Calculated properties

## amorphous InGaZnO4, O atom (of a hydroxyl; neighbours Zn at 1.98 Å (which has 4 O), In at 2.20 Å (6 O), In at 2.46 Å (6 O); H at 0.980 Å; 0.98 Å from the defect) at interstitial H (charge +1; as a hydroxyl; nearest metals Zn at 2.4 Å, In at 2.7 Å, In at 2.9 Å, Zn at 2.9 Å and In at 2.9 Å), 1 eV smearing, energy calibration from the experimental ZnO peak position
r2SCAN with a full core hole results
remark: such values missed their lab check; a learned potential made the glass; includes a lasting rearrangement of the glass
oxygen K-edge XAS onset (0.25 Mb cross-section threshold): 533.61 eV
O K-edge XAS centroid (528–548 eV): 539.23 eV
O K-edge XANES peak energy (peak 1 of 2): 536.3 eV
energy of the 2nd of 2 peaks in the O K-edge XANES: 538.2 eV